DFT results

With HISS, we obtain for the (10-11) surface of A-type Y2O3 (P-3m1) (16.6 Å film) a computed smallest valence-to-conduction band gap at the same k-point of 1.885 eV. Measurements on bulk Y2O3 (Ia-3) find a band gap of 5.6 eV (approximate).

Calculations on GdBiSO2 (Cm) with rMS-RPBEl yield a net magnetization of 1.40 μB/atom.

Calculations on Na2PdH6 (Fm-3m) with r2SCAN yield a ΔHf of -0.24 eV per atom.

With optPBE-vdW, we obtain for neutral Cu(Zr) in GaCuZrGe (P4/nmm, tetragonal) (32-site supercell) a D(E) averaged from about 0.4 eV below to about 0.4 eV above EF of 0.483 states/eV per atom.

Calculations on S(Se) in Sr5Se4Te (I4/m, tetragonal) (on 1 of 16 sublattice sites) with r2SCAN+D4 yield a substitution energy E_sub of -0.21 eV.

Calculations on Mn(Sc) (4-fold site) in Al3Sc3N2O6 (C2/m, monoclinic) (on 1 of 6 sublattice sites) with PBEsol yield a cell spin magnetic moment of 4 Bohr magnetons and a highest spin magnetic moment among all atomic sites of 3.183 Bohr magnetons.

With r2SCAN+rVV10, we obtain for a neutral Sb vacancy (next to 1 Al and 3 In) in InAl2As2Sb (P3m1) (48-atom cell, from the pure elements) a defect formation energy of 0.98 eV.

Calculations on InPdPtCa (F-43m, cubic) with MACE-MPA-0 (machine-learned potential) yield a compression modulus of 90 GPa.

Calculations on neutral V(Zn) (5-fold site) in Sn2Zn2Ca (P4/nmm, tetragonal) (relative to the pure elements, supercell of 30 atoms) with PET-OMAD-S (machine-learned potential) yield a defect formation energy of -0.04 eV.

With r2SCAN, we obtain for AlCo3Nb2 (P63/mmc, hexagonal) a D(E) averaged from about 0.4 eV below to about 0.4 eV above EF of 1.193 states/eV per atom, a Voigt–Reuss–Hill shear modulus of 84.97 GPa, a polycrystalline Young's modulus (Hill) of 226.1 GPa, a c11 of 403.2 GPa, a c12 of 121.7 GPa and a c13 of 145.6 GPa.

With GAM, we obtain for Zn3Fe3Sc6B2C (C2/m, monoclinic) (remark: doubtful: it includes the strain energy of another functional's geometry) a ΔHf of 0.13 eV per atom.

Calculations on Br(I) in a sheet of MnCa2I6 (on 1 of 24 sublattice sites) with vdW-DF-C09 yield an IP of 6.10 eV.

Calculations on P(As) (site 1 of 2) in Sc8GeAs5 (I-4, tetragonal) (on 1 of 10 sublattice sites) with PBEsol yield a D(E) averaged from about 0.4 eV below to about 0.4 eV above EF of 0.837 states/eV per atom.

With HISS, we obtain for the (110) surface plane of Ru3Ti5 (P4/mmm, tetragonal) (d_slab = 6.5 Å) a work function of 4.45 eV.

Calculations on neutral V(Ba) (14-fold site) in Cu3Ba3Si2 (R-3m, rhombohedral) (relative to the pure elements, supercell of 32 atoms) with PBEsol yield a defect formation energy of 1.00 eV.

Calculations on Sb substituting for Fe in FePt3 (P4/mmm) (1 in 8) with PBEsol yield a D(E) averaged from about 0.4 eV below to about 0.4 eV above EF of 0.913 states/eV per atom, an electron spin polarization in an energy window around EF of -4.39 %, a cell spin magnetic moment of 4.825 Bohr magnetons and a highest spin magnetic moment among all atomic sites of 3.341 Bohr magnetons.

Calculations on Al2GaAsSb2 (Cm, monoclinic) with r2SCAN yield a ΔHf of -0.34 eV per atom.

With r2SCAN+rVV10+SOC, we obtain for the (10-10) surface plane of In3Pd2Sc3 (P-62m, hexagonal) (d_slab = 12.8 Å) a computed band gap of 0.00 eV.

With HSE06, we obtain for neutral Sn(Cd) in ilmenite SnCdO3 (R-3, rhombohedral) (40-site supercell) a computed largest Eg near the Fermi energy of 1.857 eV and a computed HOMO-LUMO gap of 1.283 eV. Experiment gives undoped SnCdO3 (ilmenite, R-3) a band gap of 3.07 eV.

Calculations on the (100) surface plane of AlPd2Sr2 (Fdd2, orthorhombic) (d_slab = 7.7 Å) with optB88-vdW yield a work function of 3.03 eV.

Calculations on the (001) surface plane of MnTiO4 (P2/c, monoclinic) (d_slab = 7.3 Å) with r2SCAN (remark: not the ground state) yield a highest spin magnetic moment among all atomic sites of 2.588 Bohr magnetons.

With TM, we obtain for the (111) surface of vacancy-ordered double perovskite K2TiCl6 (Fm-3m) (11.2 Å film) a computed smallest valence-to-conduction band gap at the same k-point of 2.413 eV.

With PBEsol, we obtain for the (11-20) surface plane of Cu2CaSi (R-3m, rhombohedral) (d_slab = 6.1 Å) a specific surface energy of 1.29 J/m².

Calculations on the (100) surface plane of AlGa2Fe6 (C2/m, monoclinic) (d_slab = 7.9 Å) with r2SCAN+rVV10 (remark: doubtful: the cells may differ in a second way, such as a distortion that only some of them made, so their differences needn't come from the stated change) yield a D(E) averaged from about 0.2 eV below to about 0.2 eV above EF of 0.434 states/eV per atom and an electron spin polarization in an energy window around EF of -30.18 %.

With MS-PBEl, we obtain for NiCuCs2As2 (P1, triclinic) (remark: doubtful: it includes the strain energy of another functional's geometry) an energy relative to the composition-weighted average of CsCuAs and CsNiAs in their C2/m forms of 9.027 meV per atom.

Calculations on Au(Cu) in Al3Cu2PdZr3 (P-62m, hexagonal) (on 1 of 12 sublattice sites) with PBEsol yield a D(E) averaged from about 0.4 eV below to about 0.4 eV above EF of 0.557 states/eV per atom.

With r2SCAN, we obtain for MnTl2Br2Cl4 (I4/mmm, tetragonal) a net magnetization of 0.33 μB/atom.

Calculations on neutral Ti(Mo) in AlMoTiN (P-3m1, trigonal) (32-site supercell) with HISS yield a D(E) averaged from about 0.4 eV below to about 0.4 eV above EF of 0.397 states/eV per atom.

Calculations on PtPd5GeSi2 (Amm2) with r2SCAN yield a cell volume per atom of 14.6 Å³ per atom.

With HSE06, we obtain for As(P) (6-fold site) in Mo2P3 (P-6m2, hexagonal) (on 1 of 21 sublattice sites) (remark: doubtful: it includes the strain energy of another functional's geometry) a substitution energy E_sub of 0.96 eV.

Calculations on Zr(V) in IrCr3V4 (P4/mmm, tetragonal) (on 1 of 16 sublattice sites) with LDA yield a D(E) averaged from about 0.4 eV below to about 0.4 eV above EF of 0.666 states/eV per atom.

With r2SCAN, we obtain for Mg(Zn) in tetragonal V2ZnO4 (on 1 of 4 sublattice sites) (remark: not the ground state) an electron spin polarization in an energy window around EF of 99.74 %, a cell spin magnetic moment of 16 Bohr magnetons and a highest spin magnetic moment among all atomic sites of 1.652 Bohr magnetons.